Simulation summary

| Compound | Space group | Case | Method | Remark | Result |
|---|---|---|---|---|---|
| wurtzite GaN with 16.7% Sc on the cation sublattice | - | stress-free, one quasi-random Ga40Sc8N48 cell, single domain | PBEsol | the same calculation in r2SCAN+rVV10 missed its lab check | piezoelectric tensor component d33 5.9 pm/V; piezoelectric tensor component d31 -2.6 pm/V; piezoelectric tensor component d15 -3.5 pm/V; effective thin-film piezoelectric constant d33,f, clamped in plane, along c 3.95 pm/V |
| gaseous HfF4(C2H4) | - | name: (ethylene)tetrafluorohafnium | ωB97M-V//ωB97X-D3(BJ) | - | cation ΔE_relax (neutral geometry → loosely bound fragments) -1.46 eV |
| substitutional nitrogen impurity (N_O) in amorphous In-Ga-Zn-O of composition In:Ga:Zn = 3:1:2 | - | at an O site originally bonded to Ga at 1.80 Å, In at 2.07 Å, In at 2.24 Å, Fermi level at the conduction band minimum, against ½N2 and ½O2 | HSE06 | a learned potential made the glass; not checked against measurements, and a related check on crystals missed; a single hole may be bound too weakly; one site in one model | charged-state formation energy (q = 0) 4.62 eV |
| pre-reaction complex of the gas-phase protolysis BCl3 + H2O2 → BCl2OOH + HCl | - | singlet | PW6B95-D3(BJ)//ωB97X-D3(BJ) | not checked against measurements | H − H(separated reactants) at 298 K -23.3 kJ/mol |
| reaction Al(N(CH3)2)2(MeCp)* → Al(N(CH3)2)(MeCp)* + N(CH3)2* on Al/Sc-terminated Al3Sc(111) | - | - | harmonic transition-state theory on optB88-vdW//rev-vdW-DF2 | the same calculation in rev-vdW-DF2 missed its lab check on barriers | 200 °C forward rate constant, log10(k/s⁻¹) 7.2; 300 °C forward rate constant, log10(k/s⁻¹) 8.3; 400 °C forward rate constant, log10(k/s⁻¹) 9.1; log10 of the backward rate constant in site⁻¹ s⁻¹ at 300 °C and unit coverages 6.1; log10 of the reaction probability per incident gas molecule at 300 °C 0.0 |
| pair of neutral Be and Ar atoms in vacuum | - | lowest electronic state found | scalar-relativistic r²SCAN | - | energy of the HOMO with the atoms 1.3 Å apart -3.72 eV; energy of the HOMO with the atoms 1.4 Å apart -3.72 eV; energy of the HOMO with the atoms 1.5 Å apart -3.74 eV; energy of the HOMO with the atoms 1.6 Å apart -3.80 eV; energy of the HOMO with the atoms 1.8 Å apart -4.00 eV; energy of the HOMO with the atoms 2 Å apart -4.30 eV |
| gas-phase conversion of Rh(CH2CHCH2)(CO)2 to Rh(SiH3)(CO)2 via silylation by SiH4 with release of CH3CHCH2 | - | - | CCSD(T)//ωB97X-D3(BJ) | not checked against measurements; its basis overbinds saddles with such heavy atoms, so the barrier is probably too low | relative enthalpy ΔH of the singlet TS in step 1 of 2 at 298 K (separated reactants as zero) 21.2 kJ/mol |
| bare β-Ga2O3(010) | - | surface Ga atom (bonded to 3 O, and to Cl of the adsorbate; 0.1 Å below the adsorbate-free surface's top heavy atom; one of 2 alike) beside the adsorbed product of the step MoO2Cl2 → MoO2Cl* + Cl*, coverage 0.73 per nm² | r²SCAN on r²SCAN+rVV10 geometries | the surface is metastable, as it has a lower form; the product may have lower forms | ground-state Bader charge of Ga 1.82 e; Bader charge of Ga with the core hole (hole charge included) 2.17 e; spread of initial-state Ga 2p3/2 binding-energy shifts over like sites (maximum minus minimum) 0.29 eV |
| zinc-blende GeSi | F-43m | Zr on Si's site, ordered model, neutral, Zr relaxed off the site | HSE06 (partly with r²SCAN force constants) + T-matrix and Boltzmann transport | the same calculation in r2SCAN missed its lab check; from a small supercell, whose images affect the defect strongly; the real, disordered material conducts heat much less well | phonon thermal conductivity at 300 K and a defect density of 1 × 10¹⁷ cm⁻³ 131 W m⁻¹ K⁻¹; phonon heat conductivity for 1 × 10¹⁸ defects per cubic centimetre at 300 K 121 W m⁻¹ K⁻¹; κL at 300 K with 1 × 10¹⁹ defects/cm³ 83.9 W m⁻¹ K⁻¹; κL at 300 K with 1 × 10²⁰ defects/cm³ 36.3 W m⁻¹ K⁻¹; κph (T = 300 K, n_def = 1 × 10²¹ cm⁻³) 12.4 W m⁻¹ K⁻¹ |
| thermal ALD of MoSi2 on Si-terminated hexagonal MoSi2(10-11) from MoF5, then SiH4, then H2 | - | doses: 10 Pa for 2 s then 100 Pa for 10 s then 100 Pa for 10 s, with 5 s purges | a mean-field microkinetic model on rev-vdW-DF2 (worse than guessing on published processes) | this model missed its lab check; some by-products' volatility is assumed; saturation is unsure, as dense layers rebuild the surface; self-limited growth; the amount may depend on the film's assumed reach | net number of Mo atoms deposited per unit area per cycle at 200 °C 8.9 atoms/nm²; net number of Si atoms deposited per unit area per cycle at 200 °C 18 atoms/nm²; net number of Mo atoms deposited per unit area per cycle at 300 °C 16 atoms/nm²; net number of Si atoms deposited per unit area per cycle at 300 °C 31 atoms/nm²; net number of Mo atoms deposited per unit area per cycle at 400 °C 18 atoms/nm²; net number of Si atoms deposited per unit area per cycle at 400 °C 37 atoms/nm² |
| h-boron nitride | - | V_B center, at the measured lattice, charge -2, spin 1/2, about Cs symmetry, nucleus: B with 3 N at 1.40 to 1.49 Å, 1.4 Å from the atom with the most spin, mean of 2 alike | PBEsol on HSE06 geometries | - | ¹¹B Fermi contact term A_iso 11.7 MHz; ¹¹B anisotropic hyperfine constant b (A∥ = a + 2b) 4.76 MHz; ¹¹B nuclear quadrupole coupling eQV_zz/h 3.19 MHz; local spin population from Voronoi analysis 0.015 electrons |
| amorphous In-Ga oxide (In:Ga = 2:1) | - | Ga atom (neighbours O at 1.83, 1.84 and 1.86 Å; nearest metal Ga at 3.20 Å; 1.77 Å from the defect) with the most spin in its sphere at an O vacancy (charge +1; the missing O was bonded to 1 In and 2 Ga; nearest metals Ga at 1.8 Å, Ga at 2.1 Å, In at 2.3 Å, In at 3.1 Å and In at 3.5 Å) | HSE06 on r²SCAN geometries | not checked against measurements; a learned potential made the glass; it may ionize in a larger cell; this method's Ga and In couplings were 30 to 70% too small in two measured radicals; the isotropic part lacks core polarization; this form is never the stable one in HSE06 | ⁶⁹Ga isotropic HFC constant 1510 MHz; principal value of A(⁶⁹Ga) with the smallest magnitude 1451 MHz; principal ⁶⁹Ga HFCC (middle in magnitude) 1454 MHz; largest-magnitude principal component of the gallium-69 hyperfine interaction 1627 MHz |
| (Al,Ti):ZrO2, tetragonal P42/nmc, 12.5% Al plus 6.25% Ti cation-site substitution with compensating vacancies on 3.12% of O sites | - | stress-free, one quasi-random Zr26Al4Ti2O62 cell | r²SCAN | not checked against measurements | shortest axis of the pseudocubic unit cell 5.052 angstrom; median of the three pseudocubic lattice parameters 5.069 angstrom; pseudocubic long-axis length 5.245 angstrom |
| a-HfO2 (6.7 OH/nm²) | - | butyltrihydroxysilane adsorbed, 1.19 nm² cell | ωB97M-V//r²SCAN+rVV10 | not checked against measurements; one patch of a glass that a learned potential made | non-dissociative adsorption energy (negative if bound) -1.97 eV |
| gas-phase ligand exchange SiH3N(CH3)2 + AlH(CH3)2 → SiH4 + Al(N(CH3)2)(CH3)2 | - | - | transition-state theory with Eckart tunneling on PW6B95-D3(BJ)//ωB97X-D3(BJ) | not checked against measurements; overstated, as the saddle lies below the reactants | log₁₀[k∞(100 °C)/(cm³ molec⁻¹ s⁻¹)] -9.8; log₁₀[k∞(200 °C)/(cm³ molec⁻¹ s⁻¹)] -11.0; log₁₀[k∞(300 °C)/(cm³ molec⁻¹ s⁻¹)] -11.8; log₁₀[k∞(400 °C)/(cm³ molec⁻¹ s⁻¹)] -12.3 |
| Sb substituting for Si at the coincidence interface of Si-terminated CoSi2(111) with Ru(0001) | - | one solute atom per 0.86 nm², matched at 7:13 surface cells, rotated by 5.2°, Ru strained by 2% and 2% | RPBE | the same calculation in r2SCAN missed its lab check; an idealized interface, with no sites tried inside the Ru; the conductor would break within itself first | ΔW_sep per solute atom (Rice-Wang), solute on the CoSi2 fracture surface, negative for embrittlement -1.81 eV |
| the gas-phase dissociative ionization e⁻ + ZnCl(OSiH3) → ZnCl⁺ + SiH3O + 2 e⁻ | - | - | r²SCAN-D4//ωB97X-D3(BJ) | not checked against measurements | reaction threshold energy from thermochemistry at 0 K 13.31 eV |
| OH adsorbate on Si-terminated CoSi2(111) bearing 10.8 O atoms nm⁻² | - | 1.12 nm² cell | rev-vdW-DF2 | the surface itself rearranges; the layer rearranges into a lower form than its reference; an adsorbed state may be short-lived; the layer has a lower arrangement that the search missed; may include a further rebuilding of the surface | d_min(O–Si), adsorbate O to surface Si 1.64 angstrom; adsorbate O–H bond length 0.98 angstrom |
| bare, unpassivated (100) MgO | - | surface O atom (bonded to 4 Mg, and to Hf of the adsorbate; 0.4 Å above the adsorbate-free surface's top heavy atom) beside intact adsorbed Hf(NMe2)4, coverage 0.71 per nm² | HSE06 ΔSCF on r²SCAN+rVV10 geometries | its lab check passed, but had no case like this | O 1s XPS binding energy referred to the vacuum level of the surface before adsorption and calibrated to a single measured peak 533.97 eV; O 1s core-level shift with respect to the substrate line 0.28 eV |
| TiCl4 on the clean diamond(100)-(2×1) surface with symmetric dimers | - | coverage 0.99 per nm², intact | r²SCAN+rVV10 | partly dissociated, with a bond stretched by over 18% | q_ads (Bader, net) 0.20 e; vacuum-level change caused by the adsorbate 0.13 eV |
| Si2N2O | Cmc21 | F on O's site next to N on O's site, charge 0, atom: F with 2 Si at 1.78 Å, part of the defect | r²SCAN ΔSCF | such values missed their lab check, which had only other elements | F 1s core-level binding energy shift relative to substitutional F on the O site in charge state +1 -0.69 eV; F 1s BE shift due to initial-state effects, relative to the F-on-O defect at q = +1 -0.67 eV; core-hole screening contribution to the F 1s binding-energy shift with respect to substitutional F_O with charge +1 -0.02 eV |
| dissociation of adsorbed CH3C(CH)OH into adsorbed CH2C(CH)OH and H on Ru(10-15) | - | - | rev-vdW-DF2 | not checked against measurements | reaction energy relative to isolated adsorbed species, without coadsorbate interactions -0.28 eV |
| hydroxyl-covered α-Al2O3(0001) surface bearing 15.3 bridging OH groups nm⁻² | - | reaction O-AlMe2* + O → O-AlMe(CH2)* + OH (hydrogen abstraction by a radical; following O-H* + AlMe3 → O-AlMe2* + CH4; the grafted Al is bonded to one O and one OH of the surface), 1.37 nm² cell | rev-vdW-DF2//r²SCAN+rVV10 | not checked against measurements; its electronic state is in doubt; no saddle was found | energetic span of the reaction path, desorption included (largest rise from any state to a later one) 0.60 eV |
| amorphous InGaZnO4 | - | O atom (of a hydroxyl; neighbours Ga at 1.86 Å (which has 5 O), In at 2.17 Å (6 O); H at 1.035 Å; 1.03 Å from the defect) at interstitial H (charge +1; as a hydroxyl; nearest metals Ga at 2.3 Å, Zn at 2.6 Å, In at 2.8 Å, In at 2.9 Å and In at 3.0 Å) | r²SCAN ΔSCF | a learned potential made the glass; includes a lasting rearrangement of the glass; without the cell's charged background, about 0.2 eV higher per unit of positive charge | O 1s chemical shift in binding energy, referenced to the average of all O sites in the defect-free film 0.58 eV |